Calculated properties

formation of Sc(OH)2(OOH)(H2O) and Si(OH)4 from H2O2 and Si(OH)3(OSc(OH)2(H2O)) in an aqueous medium, pure water as a continuum only, non-dissociated solutes at 1 mol/L / LC-ωPBE-D3(BJ)/SMD//B3LYP-D4 (remark: checked against only a few measurements) / ΔG at 25 °C 10.4 kJ mol⁻¹
aqueous reaction H2O + Si(OH)3(Si(OH)3) → SiH(OH)3 + Si(OH)4, pure water as a continuum only, non-dissociated solutes at 1 mol/L / PBE0-D3(BJ)/SMD//B3LYP-D4 (remark: checked against only a few measurements) / ΔG at 25 °C -124.2 kJ mol⁻¹
the aqueous reaction HCl + Hf(OH)3(NH2) → NH3 + HfCl(OH)3, undissociated molecules at 1 mol/L in pure water, no explicit solvent / PBE0-D3(BJ)/SMD//B3LYP-D4 (remark: checked against only a few measurements) / ΔG at 25 °C -114.6 kJ mol⁻¹
the aqueous reaction HF + H7FO6Si5 (SMILES F[Si]12O[SiH2]O[SiH](O[SiH2]O1)O[SiH2]O2) → H8F2O6Si5 (SMILES O[SiH2]O[SiH]1O[SiH2]O[Si](F)(F)O[SiH2]O1), undissociated molecules at 1 mol/L in pure water, no explicit solvent / r2SCAN-D4/SMD//B3LYP-D4 (remark: checked against only a few measurements; the continuum hydrates HF too weakly) / ΔG at 25 °C -17.0 kJ mol⁻¹